DFT results

At the r²SCAN+rVV10 level, a surface F atom (bonded to Hf, and to Hf of the adsorbate; 1.9 Å below the adsorbate-free surface's top heavy atom) beside intact adsorbed HfCp(NMe2)3 on F/a-HfO2 at 6.7 F atoms nm⁻² (θ = 0.84 nm⁻²) (remark: one small patch, and a learned potential made the glass; the surface is metastable, as it has a lower form) shows a F-Hf bond distance of 2.08 angstrom and a length of the F-Hf bond to the adsorbed species of 2.24 angstrom.